First-principles data

Task: estimate the ωB97M-V with measured sublimation enthalpies result for the reaction Co(acac)2(g) + 8 O2(g) → Co(s) + 10 CO2(g) + 7 H2(g) (acac: acetylacetonate) (remark: this method missed its lab check).
Answer: Δ_rH(298 K) -31.86 eV

Task: estimate the ωB97M-V//ωB97X-D3(BJ) result for the oxidative addition reaction Co(CH₂CHCH₂)(CO)₂ + H₂O → CoH(CH₂CHCH₂)(OH)(CO)₂ in the gas phase (remark: this method missed its lab check on transition metals' reaction enthalpies; a species has a lower, rearranged form; the path may end in a higher isomer of the product).
Answer: enthalpy change of the reaction at 298 K 65.1 kJ/mol, reaction free energy ΔG at 100 °C and 1 bar 121.2 kJ/mol, reaction free energy ΔG at 200 °C and 1 bar 136.2 kJ/mol, reaction free energy ΔG at 300 °C and 1 bar 151.0 kJ/mol and reaction free energy ΔG at 400 °C and 1 bar 165.6 kJ/mol

Task: estimate the RPBE on rescaled r²SCAN geometries result for a substrate-free layer, 1.37 nm thick, parallel to the (112) plane of titanium trialuminide (I4/mmm, #139) (D022 structure, 6 atomic planes, 300 K, transport direction [111̄]) (remark: not checked against measurements; functionals differ widely on its moments).
Answer: ballistic conductance per unit width for a Fermi level shift of -0.2 eV 8.40 G₀/nm, ballistic conductance per unit width for a Fermi level shift of -0.1 eV 7.02 G₀/nm, ballistic conductance per unit width for a Fermi level shift of +0.1 eV 7.13 G₀/nm and ballistic conductance per unit width for a Fermi level shift of +0.2 eV 5.83 G₀/nm

Task: estimate the PBEsol result for a 4-atom magnesium cluster supported on the bare (101̄0) surface of wurtzite ZnO (most stable structure located, not reacted with the substrate) (remark: the same calculation in r2SCAN+rVV10 missed its lab check; rests on an intact structure that is metastable against reacting with the surface; the flat form isn't level).
Answer: binding energy per atom relative to isolated adatoms (positive = bound) -0.20 eV, formation energy per metal atom (reference: bulk metal) -0.06 eV, average binding energy per atom of the supported cluster, free-atom reference (positive = bound) 1.78 eV and E_frag (2 + 2 atoms, fragments adsorbed) -1.32 eV

Q: What does r²SCAN+rVV10 give for an interstitial Pt atom (Ptᵢ) in 2H-molybdenum ditelluride (P6₃/mmc, #194)?
A: The QTAIM charge of the Pt atom with the defect in the 0 charge state is -0.61 e.

Q: What does optB88-vdW on rev-vdW-DF2 geometries give for an ordered monolayer of the thiol C11H22S (R-SH → RS* + H*, R = undec-10-enyl, H* on a surface anion) on clean AlN(101̄0) surface (molecules packed at 2.59 per nm², 2 to a cell) (remark: this kind of calculation missed its lab check; such changes were mostly too negative)?
A: The work function shift ΔΦ on coating (vacuum-level step, excluding band bending) is -0.57 eV.

Task: estimate the HSE06 on r²SCAN geometries result for an O atom (of a hydroxyl; neighbours Zn at 2.00 Å (which has 5 O), Zn at 2.03 Å (4 O), Zn at 2.04 Å (3 O); H at 0.996 Å; 1.0 Å from the defect) at interstitial H (charge -1; as a hydroxyl; nearest metals Zn at 2.2 Å, Ga at 2.5 Å, Zn at 2.5 Å, Zn at 2.7 Å and Ga at 3.0 Å) in Ga-Zn-O in the amorphous phase (Ga:Zn at. ratio 1:1) (remark: such values missed their lab check; a learned potential made the glass; metals trap two of the electrons).
Answer: ¹⁷O quadrupolar coupling constant C_Q -3.94 MHz and electric field gradient asymmetry parameter 0.87

Q: What does HSE06-D3(BJ)//r²SCAN+rVV10 give for the ligand transfer F* + SnCl2 → Cl* + SnFCl, which hands Cl to a top Hf atom (originally bonded to 5 F and 3 O) on HfO₂(1̄11) (monoclinic, fluorinated surface, 18.3 F/nm²) (1.31 nm² supercell) (remark: r2SCAN+rVV10 missed its lab check on barriers; a lower path may exist; the barrier may be largely the molecule's release from another site; the product has a lower form; the products lie above the transition state; the saddle covers only part of the step; the starting site has a lower form; the surface is metastable, as it has a lower form)?
A: The effective activation energy E_a,eff (largest uphill climb from any state to a later one, desorption included) is 3.53 eV.

Q: What does DD-PBE0 give for interstitial H in amorphous In-Sn-Zn oxide (In:Sn:Zn = 1:1:1) (150-atom sample no. 2) (remark: a learned potential made the glass; the activation energy is too high, to judge by measurements on In-Ga-Zn oxides)?
A: The long-range E_m from the lowest-energy site in the +1 charge state is 1.53 eV.

Task: estimate the r2SCAN result for Pd substituting for Y (Pd_{Y}) in YAG (YAG) (Ia3̄d, #230) (remark: the spin is unsure).
Answer: number of unpaired spins in charge state +2 1, number of unpaired spins in charge state 0 1, number of unpaired spins in charge state -2 1, number of unpaired spins in charge state -3 0.0, m_loc(Pd), q = +2, PAW-sphere projection 0.07 μB and m_loc(Pd), q = 0, PAW-sphere projection 0.63 μB

Task: estimate the r²SCAN+rVV10 on rev-vdW-DF2 geometries result for an ordered monolayer of the silanetriol C12H28O3Si (O-H* + R-Si(OH)3 → O-Si(OH)2R* + H2O, R = dodecyl) on Si(111), with one OH on each top Si atom (remark: this kind of calculation missed its lab check; the silanes aren't cross-linked).
Answer: optimal packing density in terms of energy per molecule, comparing 3.13 and 3.91 3.13 molecules/nm²

Task: estimate the HSE06 result for an N atom (bonded to 3 Si at 1.66 to 1.76 Å; 5.3 Å from the defect's centre; 5.4 Å into the amorphous Si3N4 from the interface at the metal face (0001) of Al0.25Ga0.75N) at an N vacancy (charge 0; spin moment 1 μB; 3.7 Å into the amorphous Si3N4 from the interface at the N face (000-1) of Al0.25Ga0.75N) in a stack of Si₃N₄/Al₀.₂₅Ga₀.₇₅N (polar faces) (remark: one small model of the interface; the carrier is trapped on other atoms nearby).
Answer: q_N (IAO, ground state) -1.11 e